DFT results

| Crystal | Case | Method | Remark | Result |
|---|---|---|---|---|
| amorphous InGaZnO4 network | reaction Zn-O + H2O → Zn-OH + H-O of one molecule with one Zn-O bond, at one 1.99 Å bond picked for a low product, with the attacked Zn bonded to 4 O, and the leaving O to 1 Ga, 1 Zn and 1 In at angles of 100° and 116° to the bond, in the product | r2SCAN+rVV10 | a learned potential made the glass; other bonds change too; the molecule falls apart with no barrier | internuclear distance r between the attacked zinc and the leaving oxygen 3.63 Å; d(Zn–O) between the attacked atom and the O from the molecule 1.96 Å; distance between the attacking molecule's oxygen and the transferring hydrogen 1.51 Å; d(O_leaving–H_transferred) 1.01 Å |
| methylated amorphous SiO2 with 2.8 × 10¹⁴ Si-CH3/cm² and 1.4 × 10¹⁴ OH/cm² (SiOCH model) | reaction O-H* + Ru(EtCp)2 → O-Ru(EtCp)* + EtCpH (Ru(EtCp)2 = bis(ethylcyclopentadienyl)ruthenium) at a full inhibitor layer of acetic acid (bound by AcOH + OH* → C2H3O2* + H2O; 0.7 per nm²), at a gas pressure of 10 Pa, in a 1.45 nm² simulation cell | transition-state theory on ωB97M-V//r2SCAN+rVV10 | not checked against measurements; one patch of a glass that a learned potential made; the slab may have a lower form; with estimated vibrations | Arrhenius activation energy for reaction from the adsorbed state (250 °C) 2.62 eV; log10 of the forward rate constant from the adsorbed state (s⁻¹) at 250 °C -12.0; log10 of the reverse rate constant in s⁻¹ at 250 °C 7.1; Arrhenius-form activation energy for release of the gaseous product from the surface at 250 °C 1.24 eV; log10[k_des(product) (s⁻¹)] at 250 °C 7.3; decadic logarithm of the reaction probability per incident molecule at 250 °C -24.0 |